DFT results

MgZnO2 (Pmc21), Ru on Zn's site, an ordered alloy / hybrid DFT (HSE06) / Ru–O nearest-neighbour bond length for charge 0: 2.08 Å / Ru dopant offset from the lattice site at q = 0: 0.19 Å